Within r²SCAN, with independent particles, Tb2Al [Pnma] is found to have a film's extinction coefficient k at 193 nm of 1.79, a film's refractive index n at 193 nm of 1.19 and a thickness for an optical density of 3 at 193 nm of 62 nm.